Simulation summary

crystal; system; method; remark; result
CF3COOH adsorbate on a fluorinated m-HfO2(-111) slab, 18.3 F atoms/nm²; coverage 0.76 per nm², intact; RPBE-D3//r2SCAN+rVV10; "not checked against measurements; the surface is metastable, as it has a lower form; a bond of the surface opens"; adsorption energy E_ads (negative = exothermic) -0.65 eV
NH3 adsorbed on the Ir(111) surface precovered with 7.8 × 10^14 O atoms/cm²; 1.03 nm² cell; r2SCAN+rVV10//rev-vdW-DF2; the same calculation in rev-vdW-DF2 missed its lab check on clean surfaces; "E_ads (negative if bound) -1.42 eV; E_ads − E_ads(clean surface), positive if weaker 0.06 eV"
CrO2Cl2 on α-cristobalite SiO2(101) with 4.9 single silanols per nm²; coverage 0.61 per nm², intact; RPBE-D3//r2SCAN+rVV10; the same calculation in r2SCAN+rVV10 missed its lab check; adsorption energy E_ads (negative = exothermic) -0.41 eV
borazine adsorbed on bare Cu(111); coverage 1.14 per nm², intact; rev-vdW-DF2; the same calculation in r2SCAN+rVV10 missed its lab check; adsorption energy E_ads (negative = exothermic) -0.64 eV
adsorbed NH3 on hydroxylated anatase-TiO2(001), 4.7 terminal OH/nm²; coverage 0.78 per nm², intact; RPA@PBEsol//r2SCAN+rVV10; "not checked against measurements; the real surface's reconstruction is left out; at best metastable, as a reacted form is lower in r2SCAN+rVV10"; adsorption energy E_ads (negative = exothermic) -0.76 eV
HfCl4 on Si(111) terminated by one F atom per surface Si atom; coverage 0.87 per nm², intact; rev-vdW-DF2//r2SCAN+rVV10; "not checked against measurements; an idealized termination; at best metastable, as a reacted form is lower in r2SCAN+rVV10"; adsorption energy E_ads (negative = exothermic) -0.29 eV
adsorbed H2Se on a fluorinated α-Al2O3 (0001) surface carrying 15.3 bridging F atoms per nm²; coverage 0.73 per nm², intact; RPBE-D3//r2SCAN+rVV10; not checked against measurements; adsorption energy E_ads (negative = exothermic) -0.17 eV
WOCl4 adsorbed on a free monolayer of MoS2; coverage 0.72 per nm², intact; r2SCAN+rVV10; not checked against measurements; adsorption energy E_ads (negative = exothermic) -0.53 eV
HfF4 on W(110) precovered with 0.5 ML O in threefold hollow sites, (2×1) cell; coverage 0.88 per nm², intact; vdW-DF2; not checked against measurements; adsorption energy E_ads (negative = exothermic) -1.22 eV
CO2 adsorbed on Si-terminated tetragonal MoSi2(112); -; r2SCAN+rVV10//rev-vdW-DF2; the same calculation in rev-vdW-DF2 missed its lab check; "E_ads (negative if bound) -0.92 eV; formation energy E_f with respect to gaseous H2O, CH4 and H2 1.40 eV"
HfCp2Cl2 adsorbed on Ru(0001), with a quarter layer of O in hcp hollows (2×2); coverage 0.99 per nm², intact; vdW-DF2; not checked against measurements; adsorption energy E_ads (negative = exothermic) -1.36 eV
Rh(111) with adsorbed CH2CHCHCO; -; RPBE//rev-vdW-DF2; the same calculation in rev-vdW-DF2 missed its lab check; "E_ads (negative if bound) -1.44 eV; formation energy E_f with respect to gaseous CH4, H2O and H2 5.28 eV"